First-principles data

K2MnF6 (space group P63mc); r²SCAN+U (remark: the magnetic order is undecided); site magnetic moment (max.) 2.50 Bohr magnetons; net magnetization 0.27 T; min(E_non-FM) − E_FM 0.0 meV per magnetic atom
HfZrSi2 (001) (space group Amm2); DFT (r2SCAN); surface energy γ 1.83 J m-2
Cd2Ge2AsP3 (40-1) (space group C2); DFT (r2SCAN); surface energy γ 0.73 J m-2
CdIn4P4Se (space group R3m), temperature: 300, mass of: Se, mass: 31.0; Boltzmann equation in r²SCAN+rVV10, with Se's mass set to 31; directionally averaged κ_L at room temperature from the r2SCAN phonon BTE with one element's mass altered 17.37 W/m-K; phonon thermal conductivity κ_ph in the highest-κ direction at room temperature, from the Boltzmann equation with r2SCAN and a modified mass for one element 19.79 W/m-K; minimum over directions of the lattice thermal conductivity κ_l at room temperature from r2SCAN Boltzmann transport with mass substitution on one element 12.53 W/m-K; ratio of maximum to minimum directional lattice thermal conductivity at room temperature from the Boltzmann transport equation with r2SCAN and an altered atomic mass for one element 1.58; mean phonon thermal conductivity of the isotopically pure crystal at room temperature from the Boltzmann transport equation in r2SCAN, with the mass of one element altered 17.73 W/m-K; mean relative phonon linewidth at room temperature (BTE, r2SCAN, one element's mass changed) 0.46 %